Calculated properties

compound, case, theory, remark, result
"thermal-mode ALD of Al3Ti, step 1 Ti(C6H6)2, step 2 Al(CH3)3, on the Al-terminated Al3Ti(110) growth surface", "doses: 10 Pa for 2 s then 100 Pa for 10 s, with 5 s purges", a mean-field microkinetic model on RPBE//rev-vdW-DF2 (worse than guessing on published processes), "this model missed its lab check; the model has no sink for the precursor's carbon, so any that stays limits growth; saturation is unsure, as dense layers rebuild the surface; the cycles deposit an excess of the co-reactant's metal, with solid C favoured; the co-reactant alone keeps depositing its own metal; not yet steady", net Al growth per cycle (400 °C) 1.6 atoms/nm²
"thermal ALD of CuAl2 on Al-terminated θ-CuAl2(001) from Cu(dmap)2, then Al(N(CH3)2)3, then H2", "doses: 10 Pa for 2 s then 100 Pa for 10 s then 100 Pa for 10 s, with 5 s purges, dmap: 1-dimethylamino-2-propoxide", a mean-field microkinetic model on optB88-vdW//rev-vdW-DF2 (worse than guessing on published processes), "this model missed its lab check; the precursor already loosens a ligand as it lands; the model has no sink for the precursor's carbon, so any that stays limits growth; saturation is unsure, as dense layers rebuild the surface; no growth of CuAl2, with solid Al2O3 favoured; that may be false, as this functional puts deposition too far uphill", net Al growth per cycle (400 °C) -0.020 atoms/nm²; net Cu growth per cycle (400 °C) 0.052 atoms/nm²
"thermal ALD of RuAl on Al/Ru-terminated RuAl(110) from Ru(tmm)(CO)3, then Al(CH3)3", "doses: 10 Pa for 2 s then 100 Pa for 10 s, with 5 s purges, tmm: trimethylenemethane", a mean-field microkinetic model on optB88-vdW//rev-vdW-DF2 (worse than guessing on published processes), "this model missed its lab check; the model has no sink for the precursor's carbon, so any that stays limits growth; no growth of RuAl, with solid C favoured; that may be false, as this functional puts deposition too far uphill", net Al growth per cycle (200 °C) 0.00 atoms/nm²; net Ru growth per cycle (200 °C) 0.00 atoms/nm²; net Al growth per cycle (300 °C) 0.00 atoms/nm²; net Ru growth per cycle (300 °C) 0.00 atoms/nm²; net Al growth per cycle (400 °C) 0.00 atoms/nm²; net Ru growth per cycle (400 °C) 0.00 atoms/nm²
"thermal ALD of ZrAl3 on Al-terminated D023-ZrAl3(110) from Zr(CH3O)(MeCp)2(CH3), then AlI3, then H2", "doses: 10 Pa for 2 s then 100 Pa for 10 s then 100 Pa for 10 s, with 5 s purges", a mean-field microkinetic model on RPBE//rev-vdW-DF2 (worse than guessing on published processes), "this model missed its lab check; the model has no sink for the precursor's carbon, so any that stays limits growth; saturation is unsure, as dense layers rebuild the surface; no growth of ZrAl3; that may be false, as this functional puts deposition too far uphill", net Al growth per cycle (100 °C) 0.00 atoms/nm²; net Zr growth per cycle (100 °C) 0.00 atoms/nm²; net Al growth per cycle (200 °C) -0.053 atoms/nm²; net Zr growth per cycle (200 °C) -0.018 atoms/nm²